Simulation summary

Formula  Symmetry  Case  Method  Remark  EA [eV]
ZrHfO4  I-4m2  (100) surface, 6.0 Å film  HSE06  -  2.3
GdH3O3  P63/m  (0001) surface, 3.6 Å film  PBE  -  1.6
trigonal InAl2Sb3 (11-20)  P3m1, no. 156  8.8 Å thick film  HSEsol  -  4.0
rock-salt scandium mononitride (110)  -  16.0 Å thick film  HSE06  -  2.8
ScZnInO4  R3m  (11-20) surface, 6.9 Å film  PBE  -  3.7
trigonal BaCa2F6 (10-10)  P-3m1, no. 164  10.5 Å thick film  HSE06@PBE  -  1.0
rhombohedral ordered In0.5Ga0.5Se  R3m, no. 160  nanosheet, 3L  r2SCAN+D4  doubtful  4.8
GaAlAs2  P3m1  (11-20) surface, 4.0 Å film  HSE06@PBE  -  3.4